We ran PET-MAD-S 1.6 (machine-learned potential) on Ga₃AlBN₅ in R3m, no. 160 and found that its GH is 69.13 GPa, its VRH Young's modulus is 186.9 GPa, its single-crystal elastic constant C11 is 279.7 GPa, its single-crystal elastic constant C12 is 223.3 GPa, its single-crystal elastic constant C13 is 96.81 GPa and its single-crystal elastic constant C33 is 501.4 GPa.
We ran PET-OMAD-S (machine-learned potential) on RbIrS₂ in R3m, no. 160 and found that its GH is 40.07 GPa, its VRH Young's modulus is 102.0 GPa, its single-crystal elastic constant C11 is 156.2 GPa, its single-crystal elastic constant C12 is 57.60 GPa, its single-crystal elastic constant C13 is 39.41 GPa and its single-crystal elastic constant C33 is 104.9 GPa.
When LiYRhBi in F4̄3m, no. 216 is calculated with PBEsol, the GH is 45.53 GPa, the VRH Young's modulus is 117.7 GPa, the single-crystal elastic constant C11 is 138.7 GPa, the single-crystal elastic constant C12 is 72.57 GPa, the single-crystal elastic constant C44 is 56.40 GPa and the Poisson's ratio νH in the Hill approximation is 0.293.
We ran PBEsol on KRbCaZn₂Se₄ in Cm, no. 8 and found that its GH is 16.44 GPa, its VRH Young's modulus is 41.17 GPa, its Poisson's ratio νH in the Hill approximation is 0.252, its longitudinal wave velocity of the polycrystalline aggregate is 3.423 km/s and its vt (polycrystal) is 1.970 km/s.